Simulation summary

We ran harmonic transition-state theory on RPBE//rev-vdW-DF2 on the reaction SiH2F* → SiHF* + H* on Ru(0001) (remark: a bond is so stretched that an adsorbate may be little more than its pieces) and found that its log10 of the reverse rate constant in s⁻¹ at 300 °C, per site at unit coverages is 11.6.
When the reaction Ga(NMe2)* + F* + HNMe2(g) → Ga(NMe2)2* + HF(g) at a top Ga atom (originally bonded to 5 F) on fivefold site on the (01-12) surface of GaF3 (2.01 nm² supercell) is calculated with r²SCAN+rVV10 (remark: not checked against measurements; a state may be metastable; a structure isn't fully relaxed; its electronic state is in doubt), the reaction energy for uptake of the ligand is -0.60 eV.
We ran LAK on r²SCAN geometries on an H atom (neighbours In at 1.97 Å (which has 5 O), In at 2.25 Å (5 O); nearest O at 2.64 and 2.79 Å) at an O vacancy holding one H (charge +1; as H on metal; the missing O was bonded to 3 In and 1 Ga; nearest metals In at 2.1 Å, In at 2.2 Å, Ga at 2.3 Å, In at 2.3 Å and Ga at 3.3 Å) in amorphous InGaZnO4 (remark: such values missed their lab check, which had only other elements; a learned potential made the glass) and found that its ²H quadrupole coupling constant C_Q is 0.027 MHz and its asymmetry parameter of the nuclear quadrupole interaction is 0.50.
When the etch step (*Si)2(*SiH)CF + HF(g) → (*Si)2CHF + *SiHF (HF breaking the C-Si dimer bond; C in place of the reacting Si atom) on H-terminated Si(100)-(2×1) (one H per dimer atom) (cell area 1.18 nm²) is calculated with r²SCAN+rVV10, the change in outward dipole moment per cell from the initial surface to the transition state is -0.10 e Å, the transition-state Hirshfeld charge of the reacting carbon atom is -0.13 e, the transition-state Hirshfeld charge of the reacting silicon atom is 0.20 e, the transition-state Hirshfeld charge of the reacting fluorine atom is -0.16 e, the transition-state Hirshfeld charge of the reacting hydrogen atom is 0.08 e and the dipole change Δμ per cell along the outward surface normal (adsorbed-product state minus starting surface) is -0.01 e Å.
We ran r²SCAN-D4//ωB97X-D3(BJ) on the vapor-phase ligand metathesis of MoF6 with SiH2Cl2 giving MoHF5 and SiHCl2F (remark: not checked against measurements) and found that its activation enthalpy at 298 K relative to the separated reactants on the singlet surface is 75.9 kJ mol⁻¹.
We ran ωB97M-V//ωB97X-D3(BJ) on the HfCl3 + GeH3⁺ product channel in the gas-phase dissociation of Hf(GeH3)Cl3⁺ (remark: not checked against measurements) and found that its D(0 K) is 1.53 eV.
When a shorted MFM stack of RhAl(110)/o-HfO2(001) (Pca21)/RhAl(110) (ferroelectric thickness 8 cation layers, mismatch strain applied to CsCl-type RhAl, abrupt junctions, one domain, P referred to centrosymmetric cubic fluorite, layer 1 next to the electrode that P points away from) is calculated with r²SCAN+rVV10 (remark: not checked against measurements), the mean net Bader charge on the cations of cation layer 1 is 2.53 e, the mean net Bader charge on the cations of cation layer 2 is 2.65 e, the mean net Bader charge on the cations of cation layer 3 is 2.65 e, the mean net Bader charge on the cations of cation layer 4 is 2.65 e, the mean net Bader charge on the cations of cation layer 5 is 2.66 e and the mean net Bader charge on the cations of cation layer 6 is 2.66 e.
When a Mg substitutional on Si (Mg_{Si}) in 4H-SiC (P6_3mc) (4H polytype, charge -2, on the Si site with 4 C at 1.88 to 1.89 Å, atom: C with 3 Si at 1.81 Å and 1 Mg at 2.08 Å, 2.1 Å from the defect) is calculated with PBEsol ΔSCF on r²SCAN geometries (remark: such values missed their lab check), the carbon 1s core-electron binding energy minus its value at the same site in the defect-free lattice is -1.93 eV and the C 1s core-level shift with respect to the site-averaged pristine bulk value is -1.96 eV.
When a freestanding 1.05-nm-thick (100)-oriented thin film of IrAl (Pm-3m) (thickness 7 atomic layers, two Al-terminated surfaces, T = 300 K, I ∥ [010]) is calculated with PBEsol on rescaled r²SCAN geometries (remark: not checked against measurements), the Sharvin conductance per width GSh/W at a Fermi-level offset of -0.2 eV is 6.77 G₀/nm, the Sharvin conductance per width GSh/W at a Fermi-level offset of -0.1 eV is 7.49 G₀/nm, the Sharvin conductance per width GSh/W at a Fermi-level offset of +0.1 eV is 9.05 G₀/nm and the Sharvin conductance per width GSh/W at a Fermi-level offset of +0.2 eV is 10.8 G₀/nm.
We ran RPBE on LuIr3B2 (P6/mmm) (remark: not checked against measurements; the phonons aren't converged; the lattice has imaginary phonons at 295 K in one or more functionals) and found that its e-ph coupling constant is 1.15, its λtr along the a axis is 1.24, its λtr,c is 1.30 and its logarithmic average phonon frequency ω_log is 7.85 meV.
When an In atom (bonded to 5 O at 2.05 to 2.26 Å) in amorphous In-Ga-Zn oxide (In:Ga:Zn = 2:1:1) (defect-free, quenched sample 6) is calculated with LAK on r²SCAN geometries (remark: such values missed their lab check, which had only other elements; a learned potential made the glass), the C_Q (e²qQ/h) of ¹¹⁵In is -146 MHz.
We ran r2SCAN on C on N's site next to Ge on Si's site in beta-Si3N4 (P63/m) (charge -1, on the N site with 3 Si at 1.73 to 1.74 Å) and found that its q_Bader(N) for one atom 3.3 Å from the defect center is -2.34 e, its q_Bader(Si) for one atom 3.3 Å from the defect center is 3.10 e, its q_Bader(N) for one atom 3.6 Å from the defect center is -2.34 e, its q_Bader(N) for one atom 3.7 Å from the defect center is -2.34 e and its q_Bader(Si) for one atom 3.8 Å from the defect center is 3.11 e.
When Al2O3/GaN(0001) interface with a nearby oxygen vacancy (N-face (000-1) GaN/a-Al2O3 interface 2, site 1.7 Å into the Al2O3, bonded to 3 Al) is calculated with HSE06 (remark: one site in one model; a metastable level; the defect moves or rebonds away from this site; this method missed its lab check; includes rebonding), the vertical transition level relative to the valence band maximum of GaN, q = +1 → 0 is 3.41 eV, the ionic relaxation energy in charge state 0 after a vertical transition from charge state +1 is 1.48 eV and the configuration-coordinate difference ΔQ between the +1 and 0 charge states is 3.3 amu^½ Å.
When gaseous SiCl⁻ (triplet, anion of: chlorosilylidyne radical) is calculated with ωB97X-D3(BJ), the ZPE is 0.023 eV and the ωe is 376 cm^-1.
We ran LDA on wurtzite Al0.67Sc0.33N doped with Zn on 18.8% of cation sites and charge-compensated by vacancies on 6.25% of the N sites (unstressed, disorder represented by a single Al23Sc16Zn9N45 quasirandom cell) (remark: the same calculation in HSE06 missed its lab check) and found that its calculated band gap Eg (counting any defect levels) is 1.20 eV.
We ran CCSD(T)//ωB97X-D3(BJ) on the gas-phase ion-pair formation e⁻ + AlCl2(OH) → AlCl(OH)⁺ + Cl⁻ + e⁻ (remark: not checked against measurements) and found that its reaction threshold energy from thermochemistry at 0 K is 9.06 eV.
When P trapped at a vacancy of Si in NiSi (Pnma) (P next to 6 Ni and 2 Si) is calculated with RPBE on rescaled r²SCAN geometries (remark: not checked against measurements), the interstitial P–vacancy binding energy without zero-point correction (positive = attractive) is 3.83 eV and the trapping energy of interstitial phosphorus at the vacancy (positive if trapping is favourable, including r2SCAN zero-point energy) is 3.84 eV.
We ran r2SCAN on amorphous Ta4N5 with one Ta atom replaced by Zr (avg. over sites) (remark: a learned potential made the glass) and found that its net Bader charge of Zr is 2.02 e, its Zr Bader volume is 11.9 Å³, its μ(Zr) is 0.0 μ_B and its distance from Zr to its nearest neighbor is 2.13 angstrom.
We ran ωB97M-V//ωB97X-D3(BJ) on the reaction Pt(O2CH)⁺(g) → Pt⁺(g) + O2CH(g) (remark: not checked against measurements; includes a large, rough spin-orbit shift) and found that its D(0 K) is 3.23 eV.
We ran r²SCAN + harmonic transition-state theory on an In dangling bond (backed by two P and one O) near the interface of HfO2 on In-terminated InP(001) (0.9 Å into the InP from interface 2, the lower cation-terminated (001) face of InP against HfO2, total charge +1, reaction: In-H + H in a bond of the channel → bare In + H2) (remark: one path at one site in one model; the bonds that change differ from those named; the reactants have a lower arrangement; only H's modes are counted; no tunnelling; not checked against measurements) and found that its forward H/D kinetic isotope effect at 125 °C is 2.4 and its forward H/D kinetic isotope effect at 400 °C is 1.8.
We ran HSE06 ΔSCF on r²SCAN+rVV10 geometries on a C atom (in a molecule with no bond to the surface; bonded to 3 H and N; one of 6 alike) of intact adsorbed HfCp(NMe2)3 on OH-terminated amorphous SiO2 (4.1 OH nm⁻²) (adsorbed at a surface density of 0.69 × 10¹⁴ per cm²) (remark: not checked against measurements; one small patch, and a learned potential made the glass; the surface is metastable, as it has a lower form; at best metastable, as a reacted form is lower) and found that its carbon 1s binding energy relative to that of C bonded to 3 H and one N in cyclopentadienyl tris(dimethylamino)hafnium vapour is 0.15 eV.
We ran r²SCAN+rVV10 on rev-vdW-DF2 geometries on an ordered monolayer of the carboxylic acid C12H24O3 (R-COOH → RCOO* + ½ H2, R = 11-hydroxyundecyl) on bare W(110) (4.72 molecules per nm², 1 per cell) (remark: not checked against measurements) and found that its per-molecule reaction energy ΔEr (from the uncoated surface and gaseous reactant, ΔEr < 0 favorable) is -3.24 eV and its bare-substrate work function is 5.02 eV.
When a Cl atom (in ClSi; bonded to Si) of reacted SiCl2 (split into ClSi (on Cu) and Cl (on Cu)) on bare Cu(111) (coverage 1.14 per nm²) is calculated with PBEsol ΔSCF on r²SCAN+rVV10 geometries (remark: its lab check passed, but had no case like this; other products may be lower), the Cl 2p3/2 BE (vs. EF, one-point calibration to experiment) is 199.15 eV.
When gaseous CrO2 (name: chromium dioxide) is calculated with PBE0-D3(BJ)//ωB97X-D3(BJ) (remark: not checked against measurements), the vertical electron affinity (VEA) is 2.37 eV, the adiabatic electron affinity is 2.51 eV and the anion vertical electron detachment energy (VEDE) is 2.63 eV.
We ran r²SCAN+rVV10 on a freestanding (111)-oriented ZrO2 thin film 4 cation layers thick, cut from the ferroelectric orthorhombic Pca2_1 phase (polarization along the c axis, (1×2) surface cell, 1 O²⁻ added to the positive side and 1 removed from the negative side per 92 Å²) (remark: not checked against measurements) and found that its average net cation charge from Bader analysis in cation layer 1, counted from the face with positive bound charge is 2.64 e, its average net cation charge from Bader analysis in cation layer 2, counted from the face with positive bound charge is 2.67 e, its average net cation charge from Bader analysis in cation layer 3, counted from the face with positive bound charge is 2.68 e and its average net cation charge from Bader analysis in cation layer 4, counted from the face with positive bound charge is 2.64 e.
We ran HSE06 on r²SCAN geometries on a Ga atom (bonded to 4 O at 1.80 to 1.86 Å) in amorphous oxide with a metal composition of In:Ga:Zn = 2:1:3 (defect-free, melt-quenched sample 1) (remark: such values missed their lab check; a learned potential made the glass) and found that its ⁷¹Ga quadrupole coupling constant (C_Q) is -11.2 MHz.
When tricarbonyl(trimethylenemethane)ruthenium adsorbed on a full inhibitor layer of butylphosphonic acid (bound by BuPO3H2 + OH* → PC4H10O3* + H2O; 1.4 per nm²) on amorphous WO3 with 4.1 OH per nm² (a model of tungsten's native oxide) (1.46 nm² cell, gas at 10 Pa) is calculated with transition-state theory on r²SCAN+rVV10 (remark: not checked against measurements; one patch of a glass that a learned potential made; with estimated vibrations), the base-10 logarithm of the equilibrium fractional coverage of the intact adsorbate at 250 °C, without reactions is -7.3.
When Zr(NEtMe)4 adsorbed on bare β-Ga2O3(010) (adsorbed as the whole molecule, 0.49 per square nanometre) is calculated with r²SCAN+rVV10 (remark: partly dissociated, with a bond stretched by over 18%; the surface is metastable, as it has a lower form; a bond of the surface opens), the net Bader charge of the adsorbate is 0.43 e and the adsorption-induced change in vacuum level, ΔE_vac is -1.28 eV.
When a Mo atom (bonded to 5 Cl, and to Ni of the surface) of intact adsorbed MoCl5 on clean (110) surface of NiAl (adsorbed at a surface density of 1.08 × 10¹⁴ per cm²) is calculated with r²SCAN on r²SCAN+rVV10 geometries (remark: may be in another magnetic state), the ground-state q_Bader(Mo) is 1.50 e, the Bader charge of Mo with the core hole (hole charge included) is 1.23 e, the local spin magnetic moment on Mo in the ground state is -1.02 μ_B, the m_spin at the Mo site (core hole present) is -2.04 μ_B and the extra electrons in the adsorbate's Bader volumes with the core hole relative to the ground state (overestimate of charge transfer) is 1.08.
We ran a collision-limit estimate on CCSD(T)//PBE0-D3(BJ) on the gas-phase reaction AlMe(OMe)2 → Al(OMe)2 + Me (remark: not checked against measurements) and found that its upper-limit estimate of log10(k∞ / s⁻¹) at T = 200 °C is -20.9, its upper-limit estimate of log10(k∞ / s⁻¹) at T = 300 °C is -14.1 and its upper-limit estimate of log10(k∞ / s⁻¹) at T = 400 °C is -9.3.
When gaseous SbCl2(NMe2) (name: dichloro(dimethylamido)antimony) is calculated with ωB97M-V without VV10//ωB97X-D3(BJ), the μ_tot is 3.16 D.
When a Ti atom (bonded to 5 O at 1.86 to 2.17 Å and 1 N at 2.24 Å; 4.7 Å from the defect's centre; 2.2 Å into the amorphous HfO2 from the electrode's outer plane) at F on N's site (in the electrode's outer plane) in a stack of amorphous HfO2 sandwiched between TiN(001) electrodes with 5.2 additional O atoms/nm² is calculated with LAK ΔSCF on r²SCAN geometries (remark: atoms' shifts narrowly missed their lab check; one small model of the interface; the stack has a lower, rebuilt form; includes a wider rearrangement of the stack; atoms move off their sites; a final state screened by an electron from the metal, up to 1 eV under the poorly screened one), the Ti 2p3/2 BE (vs. EF, calibrated to one measured line) is 456.41 eV and the Ti 2p CLS vs. the average BE in the defect-free electrode interior is 1.48 eV.